Calculated properties

Task: estimate the PBE+D3(BJ) result for a 2D form of Sb2SSeTe in R3m (2-layer).
Answer: theoretical smallest direct gap 0.405 eV

Q: What does MACE-MPA-0 (machine-learned potential) give for Cr substituting for V in WVS2Te2 in P-6m2 (1 in 4) (remark: doubtful: it includes the strain energy of another functional's geometry)?
A: The substitution energy is 0.78 eV.

Experiment gives Ag2S (P21/c) an electron affinity of 3.66 eV.
Q: What does HSE06@PBE give for the (010) surface of Ag2S in Cmcm (14.8 Å film)?
A: The electron affinity is 4.07 eV.

Measurements on bulk HfO2 (monoclinic, P21/c) find a band gap of 5.7 eV.
Task: estimate the DFT (PBE) result for a (0 0 1)-oriented monoclinic HfO2 surface (slab thickness = 10.5 Å).
Answer: theoretical band gap 4.34 eV

Q: What does WC give for Al3NiFe2 in P-3m1 (remark: doubtful: it includes the strain energy of another functional's geometry)?
A: The energy of mixing from FeAl and NiAl in the Pm-3m structure is -24.55 meV/atom.

Q: What does DFT (PBE) give for a neutral native oxygen interstitial in RuTiO4 in P-421m (24-site supercell)?
A: The largest shift of a host atom is 0.496 Å.

Q: What does DFT-LDA give for the (110) surface of L10 NiCu in P4/mmm (3.5 Å film)?
A: The density of states within about 0.2 eV of the Fermi level is 1.853 states/eV per atom, the spin polarisation near the Fermi level is -67.72 % and the largest spin moment on one atom is 0.443 μB.

Q: What does r2SCAN+rVV10 give for a sheet of HfPt3S3Se5 in Pm (2 layers)?
A: The theoretical band gap is 0.64 eV.